Computed values

bixbyite In2O3 (Ia-3), Se on O's site, charge +1, spin 1/2, about C1 symmetry, nucleus: In with 5 O at 2.09 to 2.24 Å and 1 Se at 2.90 Å, 2.9 Å from the atom with the most spin by DD-PBE0 on HSE06 geometries (remark: this charge is never the stable one; the isotropic part lacks core polarization) => indium-115 isotropic HFC constant 42.6 MHz, axial hyperfine parameter b for indium-115 (with A∥ = a + 2b) 12.7 MHz